## Pt$_{2}$S$_{2}$Se$_{4}$Sn (C2), nanosheet, 1-layer
r²SCAN+D3(BJ) results
direction-averaged hole mass m$_{h}$ (harmonic mean): 1.007 m_0

## HfTiB4 (Immm)
PBE results
mixing enthalpy with respect to P6/mmm TiB$_{2}$ and P6/mmm HfB$_{2}$: 27.05 meV per atom
Voigt-Reuss-Hill Poisson ratio ν$_{VRH}$: 0.129
longitudinal sound speed in the polycrystalline material: 8.501 km/s
S-wave velocity of the polycrystalline material: 5.546 km/s
θ$_{D}$^el: 860.3 K

## BN, sheet
PBE+D3 results
ionisation energy: 5.9 eV

## WMoS2Te2 (Cm), sheet, 2 layers
rVV10 results
electron affinity χ: 4.2 eV